Computed values

| Formula | Symmetry | Case | Theory | Result |
|---|---|---|---|---|
| ZrCoBi | No. 216 | +1% [110] uniaxial strain | r2SCAN meta-GGA | E_strained − E_unstrained 0.988 meV atom⁻¹; longitudinal stress in uniaxial tension (+) or compression (−) 1.602 GPa |
| Hf2ZrCN2 | No. 156 | +1.5% [11-20] uniaxial strain | DFT (PBEsol) | average volume per atom 12.0 A^3/atom |
| Ca2In2Se5 | No. 164 | - | PET-MAD-S 1.6+D3(BJ) (machine-learned potential) | C44 10.11 GPa; VRH Poisson's ratio 0.320 |
| CuAl2-type Ta2Ni | - | +2% biaxial strain parallel to (100) | r2SCAN+SOC | average DOS within approximately ±0.2 eV of the Fermi level 0.868 states/eV per atom; E_strained − E_unstrained 13.24 meV atom⁻¹; direction-averaged in-plane stress σip (positive for tension) 6.751 GPa |
| MoWNb2S4Se4 | No. 25 | - | r2SCAN+D3(BJ) | formation enthalpy -0.99 eV/atom |
| YZrNi4Al2 | No. 187 | - | DFT (PBEsol) | ρ(300 K) 23.3 uOhm cm |
| Co2HfSi2 | No. 139 | -3% biaxial strain parallel to (100) | PET-MAD-S 1.6 (machine-learned potential) | average volume per atom 12.6 A^3/atom |
| Cs2GeCl5I | No. 107 | +1.5% biaxial (110) strain at constant perpendicular cell length | HSE06 hybrid DFT | theoretical band gap 2.26 eV |